Compound	Symmetry	Method	Result
La$_{2}$ZnS$_{4}$	Pnma, no. 62	r2SCAN+rVV10	electron effective mass along [010] 0.82 m0; electron effective mass along the c axis 0.84 m0; electron effective mass along a 6.4 m0
BaSrZr$_{2}$O$_{6}$	P4/mmm, no. 123	r2SCAN meta-GGA	in-plane (ab) electron effective mass 0.57 m0; electron effective mass along the c axis 0.54 m0